DFT results

formula; symmetry; system; method; result
BiSbTe3; -; Sn substituting for Bi in a sheet, 1 in 4; r2SCAN; work function φ 5.1 eV
Sn4S5TeSe2; Cm, No. 8; As substituting for S (site 4 of 4), 1 in 10; r2SCAN; DOS within ~0.4 eV of E_F 0.162 states/eV per atom